HSEsol run on V₄MoPt₅ (P4/mmm, tetragonal) finished: theoretical energy gap = 0.00 eV
HSE06 run on AuSnSbTe₃ (010) (P2₁/m, monoclinic), 6.4 Å thick finished: theoretical energy gap = 0.89 eV
PBEsol run on Ru₃Ni (11-20) (P-6m2, hexagonal), 8.0 Å thick finished: theoretical energy gap = 0.00 eV
PBEsol run on WPt₂Ni₂ (C2/m, monoclinic) finished: theoretical energy gap = 0.00 eV
LDA run on Rb₂PbCd₂Se₄ (C2/m, monoclinic) finished: theoretical energy gap = 1.08 eV
WC run on TiPdNiSn (F-43m), (110) surface, 8.8 Å film finished: theoretical energy gap = 0.00 eV
PBEsol run on CrPd₅Au₆ (Immm, orthorhombic) (remark: not the ground state) finished: theoretical energy gap = 0.00 eV
MS1 run on BaCaAu₂As₂ (11-20) (P-3m1, trigonal), 8.9 Å thick finished: theoretical energy gap = 0.00 eV
mBEEF run on SrZnGa (P6₃/mmc, hexagonal) finished: theoretical energy gap = 0.00 eV
r2SCAN-L run on V₂HfMoO₈ (Cmm2, orthorhombic) finished: theoretical energy gap = 0.00 eV
PBEsol run on La₃RuSn (P2₁/m, monoclinic) finished: theoretical energy gap = 0.00 eV
r2SCAN run on MoIr₅Al₄ (101) (P4/mmm, tetragonal), 11.4 Å thick finished: theoretical energy gap = 0.00 eV
WC run on NaLiTe (100) (P4/nmm, tetragonal), 9.0 Å thick finished: theoretical energy gap = 2.06 eV
HISS run on alpha-manganese dioxide (remark: not the ground state) finished: theoretical energy gap = 3.69 eV; vs experiment: band gap 1.3 eV (α)
HSE06 run on Hf₅ZrRu₆ (010) (Cmmm, orthorhombic), 13.6 Å thick finished: theoretical energy gap = 0.00 eV
PBEsol run on Pt₃NiO₈ (R-3m, rhombohedral), free-standing 2D crystal, 1 monolayer finished: theoretical energy gap = 0.81 eV
PBEsol run on UOs₂ (P6₃/mmc, hexagonal) finished: theoretical energy gap = 0.00 eV
HISS run on FeBi₂F₈ (010) (C2/m, monoclinic), 3.7 Å thick finished: theoretical energy gap = 4.20 eV
HSE06 run on Au₆Cu₇ (10-11) (R-3m, rhombohedral), 4.2 Å thick finished: theoretical energy gap = 0.00 eV
HSE06 run on Ba₃NF₃ (P2₁/m, monoclinic) finished: theoretical energy gap = 2.30 eV
HSE06 run on Hf6Sb2As (P-62m) finished: theoretical energy gap = 0.00 eV
PBEsol run on Ta₂Cr (001) (I4/mmm, tetragonal), 9.7 Å thick finished: theoretical energy gap = 0.00 eV
PBEsol run on Rb₂TiCl₄Br₂ (100) (I4/mmm, tetragonal), 10.7 Å thick finished: theoretical energy gap = 1.84 eV
rVV10 run on Nb₂RhAu₂ (Immm, orthorhombic) finished: theoretical energy gap = 0.00 eV